| Compound | Space group | Functional | Result |
|---|---|---|---|
| MgV4Ru5 | P4/mmm | DFT-r2SCAN | Js 0.12 T; spin polarization at the Fermi level 57 % |
| NaPuMoO4(SO4) | I-4, #82 | DFT-r2SCAN | Js 0.38 T |
| Rb2Pa2PuTe6 | C2/m | r2SCAN+rVV10 | Js 0.21 T; spin polarization at the Fermi level 100 % |
| Sc3Co2In | P4/mmm, #123 | DFT-r2SCAN | Js 0.14 T; spin polarization at the Fermi level 36 % |
| CrRh8Pt2 | C2/m, #12 | DFT-r2SCAN | Js 0.017 T; spin polarization at the Fermi level 4 % |
| NaEu(SO4)2 | P2_1/m, #11 | DFT-r2SCAN | Js 0.45 T |
| Sc5Ni2Au | I4/mcm, #140 | DFT-r2SCAN | Js 0.063 T; spin polarization at the Fermi level 13 % |
| Y2ScMg6 | P6/mmm, #191 | DFT-r2SCAN | Js 0.009 T; spin polarization at the Fermi level 0.0 % |
| NaPt3O6 | Cmmm, #65 | DFT-r2SCAN | Js 0.063 T; spin polarization at the Fermi level -51 % |
| MgZrCu | I4mm, #107 | DFT-r2SCAN | Js 0.17 T; spin polarization at the Fermi level 8 % |
| Ca4NiZn | C2/c, #15 | DFT-r2SCAN | Js 0.016 T; spin polarization at the Fermi level 2 % |
| YCoBr | P-3m1, #164 | r2SCAN+rVV10 | Js 0.18 T; spin polarization at the Fermi level 31 % |
| LaNiRu | Imma, #74 | DFT-r2SCAN | Js 0.034 T; spin polarization at the Fermi level -13 % |
| La3CSb | P6_3/mmc, #194 | r2SCAN+rVV10 | Js 0.078 T; spin polarization at the Fermi level 8 % |
| Li2AgCrCl6 | R3 | r2SCAN+U | Js 0.17 T |
| NiMnPdS4 | Imma | DFT-r2SCAN | Js 0.24 T; spin polarization at the Fermi level -42 % |